We ran r²SCAN on HSE06 geometries on the N_B-Mg_B associate in h-BN (at the measured lattice, charge +2, spin 1/2, about C1 symmetry, nucleus: B with 3 N at 1.43 to 1.44 Å, 1.43 Å from the atom with the most spin) and found that its ¹¹B quadrupolar coupling constant C_Q is 3.77 MHz and its spin density integrated over the atom's Voronoi cell is -0.006 electrons.

When Mn dissolved in VN [P-6m2] (Δμ_i ≤ 0 and vacancy E_f ≥ 0 as the only bounds on the rich limits, no limits from other compounds) is calculated with optB86b-vdW on r²SCAN geometries (remark: the same calculation in r2SCAN missed its lab check), the equilibrium activation energy Q for diffusion via V vacancies in the V-rich limit, measured from its lowest-energy site is 7.11 eV and the equilibrium activation energy for diffusion by the V vacancy mechanism, relative to its most stable site (N-rich limit) is 4.38 eV.

We ran PW6B95-D3(BJ)//ωB97X-D3(BJ) on the reactant adduct in the vapor-phase protolysis step AlH(CH3)(OH) + H2O → AlH(OH)2 + CH4 (S = 0) (remark: not checked against measurements) and found that its H_rel (298 K, separated reactants as zero) is -73.3 kJ/mol.

When a two-layer WSSe stack with atomic planes S, W, Se, Se, W, S from bottom to top, under interlayer sliding from AbA BcB into AbA CaC stacking (ε_xx = ε_yy = +2%, atomic planes listed from the bottom, A/B/C for anions and a/b/c for cations) is calculated with optB86b-vdW (remark: the same calculation in r2SCAN+rVV10 missed its lab check; sensitive to the choice of valence shells), the shear domain-wall width w from the Frenkel-Kontorova (FK) model is 4.07 nm.

We ran rev-vdW-DF2 on C2H5 on Al/Cu-terminated θ-CuAl2(101) (remark: this method missed its lab check) and found that its energy of formation from CH4(g) and H2(g) is 0.95 eV.

We ran HSE06 on r²SCAN geometries on an O atom (bonded to 2 Ga and 1 Zn; 3.92 Å from the defect) at interstitial H (charge -1; as a hydroxyl; nearest metals Ga at 2.5 Å, Zn at 2.5 Å, Zn at 2.5 Å, Zn at 2.6 Å and Ga at 2.7 Å) in a-Ga-Zn-O (cation ratio Ga:Zn = 2:1) (remark: such values missed their lab check; a learned potential made the glass; metals trap two of the electrons; includes a lasting rearrangement of the glass) and found that its ¹⁷O quadrupole coupling constant (C_Q) is 5.75 MHz.

We ran DD-PBE0 on HSE06 geometries on the O_C-Mg_Si associate in 4H-SiC [P63mc] (4H polytype, charge -1, spin 1/2, on the hexagonal site of C and the quasi-cubic site of Si, about Cs symmetry, nucleus: C with 4 Si at 1.88 to 1.89 Å, 4.45 Å from the atom with the most spin, mean of 2 alike) and found that its isotropic ¹³C hyperfine coupling constant is 23.8 MHz, its b(¹³C) (where A∥ = a + 2b) is 1.68 MHz and its spin density integrated over the atom's Voronoi cell is 0.018 electrons.

We ran DFT-r2SCAN on a Mn_i center in zinc-blende ZnS [F-43m] (remark: a lower state may be missing) and found that its number of unpaired electrons per defect of charge +2 is 5, its number of unpaired electrons per defect of charge +1 is 4, its number of unpaired electrons per defect of charge 0 is 3, its Mn site-projected magnetic moment inside the PAW augmentation sphere, defect charge +2 is 4.18 μ_B, its Mn site-projected magnetic moment inside the PAW augmentation sphere, defect charge +1 is 3.70 μ_B and its Mn site-projected magnetic moment inside the PAW augmentation sphere, defect charge 0 is 3.01 μ_B.

When an O atom (bonded to 1 Ga and 2 Zn; 2.80 Å from the defect) at interstitial H (charge -1; as H on metal; nearest metals Zn at 1.7 Å, Zn at 1.8 Å, Zn at 1.9 Å, Zn at 2.4 Å and Ga at 3.1 Å) in amorphous In-Ga-Zn oxide (In:Ga:Zn = 1:3:6) is calculated with DFT-r2SCAN (remark: such values missed their lab check; a learned potential made the glass; usually not the lowest form at this charge; includes a lasting rearrangement of the glass), the ¹⁷O quadrupole coupling constant (C_Q) is 5.01 MHz and the quadrupolar asymmetry is 0.25.

When a Hf_Ga center in ordered Ga0.75Al0.25P [P-43m] (atomically ordered alloy) is calculated with DD-RSH-CAM (remark: this method missed its lab check on levels), the E_ZPL (hole capture, initial charge 0) is 1.70 eV, the Franck–Condon shift for hole capture at charge 0 is 0.09 eV, the luminescence band maximum for radiative capture of a hole by the defect with charge 0 is 1.61 eV and the free-to-bound emission linewidth at 300 K (hole capture in charge state 0) is 0.16 eV.

When Br on one N site 0.8 Å below the N-terminated ε-TaN(10-11) surface (structural relaxation displaces bromine from the site) is calculated with BEEF-vdW on rescaled rev-vdW-DF2 geometries (remark: the same calculation in rev-vdW-DF2 missed its lab check on pure metals; metastable, as the impurity lies lower away from the site), the energy of substituting Br for N, with Br supplied by gaseous HBr minus ½ H2 and N released as gaseous NH3 minus 3/2 H2 is -0.34 eV and the E_segr from a like site at 4.8 Å depth to this site (negative if exothermic) is -7.98 eV.

We ran r²SCAN molecular dynamics on one impact of a neutral 50 eV Ar atom on chlorinated monoclinic HfO2(-111), with 2.3 terminal Cl and 6.9 bridging Cl per nm² (incident along the normal, on a line that passes 0.48 Å from Cl 1.1 Å above the top and 1.72 Å from Hf 0.6 Å below the top, slab at 0 K, depths below the host's highest atom, negative above it) (remark: one trajectory, not a mean) and found that its distance between the projectile and the closest atom at time 0.8 fs is 3.69 Å, its distance between the projectile and the closest atom at time 5 fs is 3.05 Å, its distance between the projectile and the closest atom at time 9.2 fs is 2.41 Å, its distance between the projectile and the closest atom at time 13.5 fs is 1.81 Å, its distance between the projectile and the closest atom at time 18.6 fs is 1.41 Å and its distance between the projectile and the closest atom at time 27.7 fs is 2.20 Å.

When a Rh_Ba center in tetragonal BaTiO3 [P4mm] is calculated with G0W0@r²SCAN + r²SCAN relaxation energies (remark: the perfect host is probably unstable at 0 K; less sure for a partly filled d or f shell; the host's gap is unsure; a doubtful quasiparticle; not converged with the cell's size; not checked against measurements), the trap level E_t − E_v (2+/+) is 0.57 eV and the trap level E_t − E_v (0/-) is 2.44 eV.

We ran binary-encounter-Bethe (BEB) theory on Hartree-Fock orbitals with an ωB97M-V threshold on gaseous GeH2(PMe3) (name: dihydrido(trimethylphosphine)germanium) (remark: this method missed its lab check) and found that its total electron-impact ionization cross section at the peak is 17.0 Å².

We ran transition-state theory on HSE06-D3(BJ)//r²SCAN+rVV10 with a ωB97M-V cluster correction on the reaction O-H* + InMe3 → O-InMe2* + CH4 (first ligand exchange) on dried amorphous SiO2, with strained, exposed Si and 1.4 free OH per nm² (1.45 nm² cell) (remark: r2SCAN+rVV10 missed its lab check on barriers; one patch of a glass that a learned potential made) and found that its decadic logarithm of the rate of passage over the barrier (s⁻¹ per empty site) starting from gas at 1 Torr and 100 °C is 4.6, its decadic logarithm of the rate of passage over the barrier (s⁻¹ per empty site) starting from gas at 1 Torr and 200 °C is 3.7, its decadic logarithm of the rate of passage over the barrier (s⁻¹ per empty site) starting from gas at 1 Torr and 300 °C is 3.1 and its decadic logarithm of the rate of passage over the barrier (s⁻¹ per empty site) starting from gas at 1 Torr and 400 °C is 2.7.

When an O atom (of a hydroxyl; neighbours In at 2.17 Å (which has 5 O), Zn at 2.25 Å (5 O), In at 2.37 Å (5 O); H at 0.973 Å; 0.97 Å from the defect) at an O vacancy holding two H (charge +2; as one H on metal and a hydroxyl; the missing O was bonded to 1 In and 2 Zn; nearest metals Zn at 1.9 Å, Zn at 2.0 Å, In at 2.2 Å, Zn at 2.7 Å and Zn at 3.1 Å) in amorphous indium gallium zinc oxide with an atomic ratio of In:Ga:Zn = 5:1:6 is calculated with DFT-r2SCAN (remark: such values missed their lab check; a learned potential made the glass; the sign means little, as η is near 1), the ¹⁷O quadrupole coupling constant (C_Q) is -6.11 MHz and the quadrupolar asymmetry is 0.92.